r2SCAN ΔSCF predicts that an O atom (of a hydroxyl; neighbours Zn at 1.96 Å (which has 5 O), Zn at 2.11 Å (5 O), In at 2.26 Å (5 O); H at 0.974 Å; 0.97 Å from the defect) at interstitial H (charge +1; as a hydroxyl; nearest metals Zn at 2.3 Å, Zn at 2.4 Å, In at 2.5 Å, Ga at 2.7 Å and Ga at 3.4 Å) in InGaZnO4 (amorphous, low density, 5.53 g/cm³) (remark: a learned potential made the glass; without the cell's charged background, about 0.2 eV higher per unit of positive charge) has an O 1s binding energy relative to the average for oxygen in the defect-free film of 1.62 eV.